DFT results

HSE06 gives a neutral cesium vacancy defect (VCs) in rhombohedral CsTlBr2 (cesium thallium bromide) [R-3m, No. 166] (pure-element reservoirs, 28-atom supercell) (remark: doubtful: it includes the strain energy of another functional's geometry) an energy of formation of 4.6 eV. PBEsol predicts that a neutral zirconium-on-titanium antisite (ZrTi) in tetragonal intermetallic Zr2TiAu [P4/mmm, No. 123] (pure-element reservoirs, 32-atom supercell) has an energy of formation of 0.0 eV. SOGGA gives a neutral silicon vacancy defect (VSi) (next to 4 Mo, 5 Si and 1 W) in orthorhombic HfWMo2Si8 (hafnium tungsten molybdenum silicide) [Cmmm, No. 65] (pure-element reservoirs, 24-atom supercell) (remark: doubtful: it includes the strain energy of another functional's geometry) an energy of formation of 3.7 eV. vdW-DF-C09 predicts that a neutral antimony vacancy defect (VSb) (next to 1 Al and 3 In) in monoclinic In4Al4As5Sb3 [Cm, No. 8] (pure-element reservoirs, 32-atom supercell) (remark: doubtful: it includes the strain energy of another functional's geometry) has an energy of formation of 1.8 eV. PBEsol gives a neutral titanium self-interstitial (Ti_{i}) in cubic Ba2ZrTiO6 (barium zirconium titanium oxide) [Fm-3m, No. 225] (pure-element reservoirs, 30-atom supercell) (remark: doubtful) an energy of formation of 4.5 eV. PBEsol predicts that a neutral S vacancy (site 4 of 4) in CdS [R3m] (32-atom cell, Cd-rich) has an energy of formation of 1.5 eV. SevenNet-l3i5 (machine-learned potential) predicts that a neutral nickel-on-copper antisite (NiCu) (next to 8 Co, 2 Cu and 2 Ni) in monoclinic intermetallic Co5Ni3Cu2 [Pm, No. 6] (pure-element reservoirs, 40-atom supercell) has an energy of formation of -0.2 eV. PBEsol gives a neutral hafnium-on-indium antisite (HfIn) in tetragonal intermetallic HfNbIn [I4mm, No. 107] (pure-element reservoirs, 27-atom supercell) an energy of formation of 0.1 eV. LDA gives a neutral magnesium self-interstitial (Mg_{i}) in tetragonal LiMgBN2 [I-4m2, No. 119] (pure-element reservoirs, 45-atom supercell) (remark: doubtful: it includes the strain energy of another functional's geometry) an energy of formation of 2.1 eV. MACE-MPA-0 (machine-learned potential) predicts that a neutral nickel vacancy defect (VNi) in hexagonal intermetallic Co5Ni [P-62m, No. 189] (Ni-rich limit, 36-atom supercell) has an energy of formation of 1.7 eV. PBEsol gives a neutral nitrogen vacancy defect (VN) (site 4 of 5) in orthorhombic Hf3Zr3CN5 [Pmm2, No. 25] (pure-element reservoirs, 24-atom supercell) an energy of formation of 3.5 eV. r2SCAN gives a neutral sulfur vacancy defect (VS) (site 4 of 5) in monoclinic Zn6S5Se [Pm, No. 6] (pure-element reservoirs, 24-atom supercell) an energy of formation of 4.2 eV. MACE-MPA-0 (machine-learned potential) gives a neutral scandium vacancy defect (VSc) (next to 4 Pt and 4 Ru) in trigonal intermetallic Sc3Ru2Pt [P-3m1, No. 164] (pure-element reservoirs, 36-atom supercell) an energy of formation of 4.0 eV. TPSS gives a neutral hydrogen vacancy defect (VH) in monoclinic BaHBr2 [P2/m, No. 10] (pure-element reservoirs, 32-atom supercell) (remark: doubtful: it includes the strain energy of another functional's geometry) an energy of formation of 2.1 eV. LDA predicts that a neutral antimony vacancy defect (VSb) in tetragonal InSbTe2 [P4/mmm, No. 123] (pure-element reservoirs, 32-atom supercell) (remark: doubtful) has an energy of formation of 0.1 eV. HSE06+D3(BJ) predicts that a neutral tellurium vacancy defect (VTe) (site 2 of 3) in trigonal HfPt3Se5Te3 [P3m1, No. 156] (pure-element reservoirs, 36-atom supercell) (remark: doubtful: it includes the strain energy of another functional's geometry) has an energy of formation of 3.7 eV. PBEsol predicts that a neutral selenium vacancy defect (VSe) (site 3 of 3) in trigonal Sn2GeSe3 [P3m1, No. 156] (pure-element reservoirs, 24-atom supercell) has an energy of formation of 2.0 eV. optB88-vdW gives a neutral calcium vacancy defect (VCa) in rhombohedral intermetallic Ca2Pd3Zn [R-3m, No. 166] (pure-element reservoirs, 24-atom supercell) (remark: doubtful: it includes the strain energy of another functional's geometry) an energy of formation of 1.6 eV. PBEsol predicts that the neutral carbon interstitial (C_{i}) in tetragonal intermetallic La2ScPt4Ga3 [P-4m2, No. 115] (pure-element reservoirs, 30-atom supercell) has an energy of formation of 1.3 eV. PBEsol predicts that a neutral tellurium vacancy defect (VTe) (next to 2 Hg and 2 Zn) in monoclinic HgZnSeTe [Pm, No. 6] (pure-element reservoirs, 24-atom supercell) has an energy of formation of 1.7 eV. HSE06 predicts that a neutral tantalum vacancy defect (VTa) (site 1 of 3) in hexagonal Ta6CrAlC4 (tantalum chromium aluminum carbide) [P-6m2, No. 187] (pure-element reservoirs, 48-atom supercell) (remark: doubtful: it includes the strain energy of another functional's geometry) has an energy of formation of 3.6 eV. SOGGA gives a neutral arsenic vacancy defect (VAs) (site 2 of 2) in orthorhombic In4NAs3 [Amm2, No. 38] (pure-element reservoirs, 32-atom supercell) (remark: doubtful: it includes the strain energy of another functional's geometry) an energy of formation of 1.0 eV. PBEsol gives a neutral oxygen vacancy defect (VO) (next to 1 Ni and 2 U) in orthorhombic UNiO4 (uranium nickel oxide) [Imma, No. 74] (pure-element reservoirs, 24-atom supercell) an energy of formation of 3.3 eV. r2SCAN+SOC gives a neutral rhodium-on-magnesium antisite (RhMg) in tetragonal ordered Mg0.5Zn0.5Rh [P4/mmm, No. 123] (pure-element reservoirs, 32-atom supercell) an energy of formation of 1.6 eV.